Simulation summary

Calculations on cubic KRbMn2F6 (Fm-3m, No. 225) ((001) in-plane biaxial strain of +0.75%) with CHGNet 0.3.0+D3(BJ) (machine-learned potential) yield an average volume per atom of 15.6 Å^3/atom.

With DFT (r2SCAN), we obtain for cubic K2InFeF6 (Fm-3m, No. 225) a maximum local spin moment of 4.240 μB.

Calculations on monoclinic ScInN2 (C2/m, No. 12) ((001) in-plane biaxial strain of +3%) with DFT (r2SCAN) yield a longest In–X distance (X = first-shell neighbor) of 2.414 angstrom and a perpendicular strain ε_⊥ along the (001) normal of -2.281 %.

With CHGNet 0.3.0 (machine-learned potential), we obtain for trigonal Ta3Ti2WN6 (P3, No. 143) ((0001) in-plane biaxial strain of -1.2%) a total energy per atom referenced to zero strain of 3.443 meV per atom and an avg. in-plane stress (+ = tension) of -4.437 GPa.

With DFT-PBEsol, we obtain for trigonal RhCuAl (P3m1, No. 156) a calculated density of 8.091 g/cm^3, a nearest-neighbor distance averaged over all atoms of 2.519 angstrom, a length of lattice vector a of 2.756 angstrom, a unit cell dimension c of 6.036 angstrom and a mean Rh-site bond distance (CN = 12) of 2.666 angstrom.

Calculations on hexagonal CdAs (P6_3/mmc, No. 194) with PET-OMAD-S (machine-learned potential) yield an average volume per atom of 22.1 Å^3/atom.

With DFT-PBE, we obtain for rhombohedral SnSi3O8 (R3m, No. 160) (external pressure of 7.5 GPa) a calculated lowest direct bandgap of 3.442 eV.

With revPBE+D3(BJ), we obtain for a freestanding sheet of AgP2BiSe6 a calculated lowest direct bandgap of 1.545 eV.

With MACE-MPA-0+D3(BJ) (machine-learned potential), we obtain for tetragonal CsBiZr2O6 (P4/mmm, No. 123) an incompressibility of 156 GPa.

With PET-OMat-S (machine-learned potential), we obtain for SiO2 (Cc) (-3.6% uniaxial strain along [010], other dimensions held) a total energy per atom referenced to zero strain of 4.394 meV per atom and a uniaxial stress (tension positive) of -2.490 GPa.

Calculations on tetragonal YCd4SbO4 (P4/mmm, No. 123) with DFT-PBE yield a calculated E_gap of 0.00 eV.

With DFT-PBEsol, we obtain for Fe4PtPdNi2 (Pmm2) (-4.5% biaxial strain in the (100) plane) a density of states within about 0.2 eV of the Fermi energy of 0.860 states/eV per atom, a spin polarization P close to the Fermi level of -48.70 %, a maximum local spin moment of 2.728 μB, a total energy per atom referenced to zero strain of 43.53 meV per atom and an avg. in-plane stress (+ = tension) of -13.50 GPa.

Calculations on orthorhombic Cs2LiVO4 (Cmc2_1, No. 36) (under biaxial strain of +2% in the (001) plane, other dimensions fixed) with SevenNet-l3i5 (machine-learned potential) yield a total energy per atom referenced to zero strain of 2.845 meV per atom and an avg. in-plane stress (+ = tension) of 1.079 GPa.

Calculations on half-Heusler HfPtGe (F-43m) with DFT-PBE yield a lowest q = 0 optical phonon frequency ν_opt (minus sign if imaginary) of 164.7 cm^-1 and an optical anisotropy Δn (n_e − n_o) of 0.000.

Calculations on rock-salt CrN (Fm-3m) with DFT-PBE (remark: not the ground state) yield an E_f of -0.33 eV/atom. Measurements on it find a formation enthalpy of -28.2 kcal/mol (rock salt (B1), 298 K).

With DFT (r2SCAN), we obtain for monoclinic WAs2O7 (P2_1/c, No. 14) a hole effective mass (harmonic mean over directions) of 1.918 m0.

With rev-vdW-DF2, we obtain for MnBr2 (C2/m) (+4.5% shear strain between [010] and [001]) a maximum local spin moment of 4.368 μB, a total energy per atom referenced to zero strain of 1.038 meV per atom and a σ_shear of 0.281 GPa. As measured, unstrained MnBr2 (CdI2 type, P-3m1) has an ordered moment of 5 μB (for Mn).

With MS2, we obtain for monoclinic InGaAl2O6 (Cm, No. 8) an effective mass of electrons of 0.31 m0.

With DFT (r2SCAN), we obtain for monoclinic Mn2SeTe (P2/m, No. 10) (+3% uniaxial deformation along [001], cell otherwise fixed) a nearest-neighbor distance averaged over all atoms of 2.824 angstrom, a minimum first-shell distance around Se of 2.824 angstrom and a longest Se–X distance (X = first-shell neighbor) of 2.902 angstrom.

With PET-OMat-S (machine-learned potential), we obtain for monoclinic FePd3B4 (Pm, No. 6) a lowest q = 0 optical phonon frequency ν_opt (minus sign if imaginary) of 94.04 cm^-1.

Calculations on rhombohedral Cd5SeTe4 (R3m, No. 160) with PBE+D3 yield an average volume per atom of 33.7 Å^3/atom.

With DFT (r2SCAN), we obtain for monoclinic HZO (Pc, No. 7) (+0.75% strain applied along the [001] axis) a calculated lowest direct bandgap of 4.376 eV.

With DFT-PBEsol, we obtain for trigonal Hf4In2BO (P-3m1, No. 164) an average volume per atom of 17.5 Å^3/atom.

Calculations on ilmenite-type sodium niobate (R-3, No. 148) with DFT-PBE (remark: doubtful: it includes the strain energy of another functional's geometry) yield an E_f of -2.54 eV/atom. In the lab, NaNbO3 (Pbcm) shows a formation enthalpy of -1315.9 kJ/mol (298 K).

Calculations on HfZr3O8 (P-4m2) (-1% uniaxial strain along [110]) with GW (G₀W₀@PBE) yield a calculated lowest direct bandgap of 5.731 eV.

With DFT (LDA), we obtain for α-silicon nitride (under biaxial strain of -2.25% in the (0001) plane, other dimensions fixed) a hole effective mass (harmonic mean over directions) of 1.487 m0.

Calculations on rhombohedral Co2Pd2Ni (R3m, No. 160) with PET-OMat-S (machine-learned potential) yield an E_f of 0.06 eV/atom.

With rev-vdW-DF2, we obtain for trigonal TiMoCN (P3m1, No. 156) a density of states within about 0.2 eV of the Fermi energy of 0.905 states/eV per atom and a ⟨v_F⟩ of 2.527 10⁵ m/s.

With r²SCAN+rVV10, we obtain for trigonal Hf2Se3Te (P3m1, No. 156) (using the Pt2Se3Te cell parameters) a calculated E_gap of 0.00 eV.

With DFT-PBE, we obtain for rhombohedral CdHgS2 (R3m, No. 160) (+0.5% strain applied along the [11-20] axis) (remark: without LO-TO splitting) an ω_max(Γ) of 273 cm^-1.

With DFT-PBEsol, we obtain for orthorhombic Ba2CdHgSe4 (Pmn2_1, No. 31) a hole effective mass (harmonic mean over directions) of 1.231 m0.

Calculations on hexagonal AlBAs2 (P-6m2, No. 187) with PBE+D3(BJ) (remark: doubtful) yield a Voigt–Reuss–Hill shear modulus of 25.00 GPa, a Young's modulus (Voigt–Reuss–Hill average) of 64.29 GPa, a stiffness matrix element C11 of 195.0 GPa, a stiffness matrix element C12 of 114.9 GPa, a stiffness matrix element C13 of 7.25 GPa and a stiffness matrix element C33 of 27.20 GPa.